When Au2V3 [I4/mmm] is calculated with r²SCAN, the real dielectric function ε1(633 nm) is 5.7 and the optical dielectric constant (imaginary part, 633 nm) is 29.

We ran r²SCAN on AlMnRuV [F-43m] and found that its real dielectric function ε1(633 nm) is 13 and its optical dielectric constant (imaginary part, 633 nm) is 34.

When GeHfNb [I4/mmm] is calculated with r²SCAN, the real dielectric function ε1(633 nm) is 4.2 and the optical dielectric constant (imaginary part, 633 nm) is 23.

We ran r²SCAN on ordered LaPd2As0.5P1.5 [P-4m2] and found that its real dielectric function ε1(633 nm) is 2.5 and its optical dielectric constant (imaginary part, 633 nm) is 11.

When HfNbMo [Amm2] is calculated with r²SCAN, the real dielectric function ε1(633 nm) is -4.1 and the optical dielectric constant (imaginary part, 633 nm) is 34.

When NbV5Sb2 [P-4m2] is calculated with r²SCAN, the real dielectric function ε1(633 nm) is -2.0 and the optical dielectric constant (imaginary part, 633 nm) is 32.

When Bi2K2Sc2Se [I4/mmm] is calculated with r²SCAN+rVV10, the real dielectric function ε1(633 nm) is 9.4 and the optical dielectric constant (imaginary part, 633 nm) is 9.3.

When Nb6RhW [I4/mmm] is calculated with r²SCAN, the real dielectric function ε1(633 nm) is -9.3 and the optical dielectric constant (imaginary part, 633 nm) is 29.

We ran r²SCAN on Au2Mg5Sn2 [Cmce] and found that its real dielectric function ε1(633 nm) is -25 and its optical dielectric constant (imaginary part, 633 nm) is 26.

When Ca6GaMg5 [Immm] is calculated with r²SCAN, the real dielectric function ε1(633 nm) is -7.1 and the optical dielectric constant (imaginary part, 633 nm) is 12.

We ran r²SCAN+rVV10 on NNiTe [P21/c] and found that its real dielectric function ε1(633 nm) is 1.8 and its optical dielectric constant (imaginary part, 633 nm) is 7.2.

When Ir8La3Sn [R3m] is calculated with r²SCAN, the real dielectric function ε1(633 nm) is -11 and the optical dielectric constant (imaginary part, 633 nm) is 31.